compound	symmetry	method	field gradient Vzz (Au) [×10²¹ V/m²]	field gradient's asymmetry (Au)	quadrupole coupling size (Au) [MHz]	highest NQR line (Au) [MHz]
Ag₇Au₂In₂Sn	Imm2, no. 44	DFT (r2SCAN)	-12.1	0.69	160	85.9